orthorhombic K3PdO2 (Pnma); r2SCAN; net magnetization 0.00 μB per atom
rock salt barium oxide; diffusion Monte Carlo on cohesion (with LDA's fixed nodes, against r²SCAN); diffusion Monte Carlo correction to the cohesive energy -0.19 eV atom⁻¹
tetragonal CuCoSe2 (I-42d); r²SCAN+rVV10; net magnetization 0.00 μB per atom
NaCu2O2 (C2/m), transition: Néel; HSE06 fit to orders, Monte Carlo; antiferromagnetic ordering temperature T_N by HSE06 total-energy mapping 13 K; vs expt.: NaCu2O2 (Pnma): Néel temperature 13.4 K (single crystal, specific heat)
Mn8Al4B8PoO24S (P-42m); r²SCAN+U; rigidity modulus 56 GPa; Young's modulus 147 GPa
monoclinic Ni3PtO5 (Pm); r²SCAN+U; cell volume per atom 9.8 Å³ per atom
tetragonal CuMgAuO2 (P4/mmm); r2SCAN; E_form -1.25 eV atom⁻¹
rhombohedral SrSi9 (R-3m); r2SCAN; density 2.67 g/cm3; E_coh 4.49 eV atom⁻¹; total density of states (TDOS) at EF 0.048 per eV per atom